F- and NH-bearing amorphous Si3N4, restructured, with 1.7 N/nm² swapped for 3 F apiece, in-plane supercell area: 1.16 nm2
functional: r2SCAN+rVV10
remark: a rebuilt layer, which a real surface needn't reach; one patch of a glass that a learned potential made
lowest unoccupied eigenvalue of the upper half of the slab, aligned to the vacuum level: -2.66 eV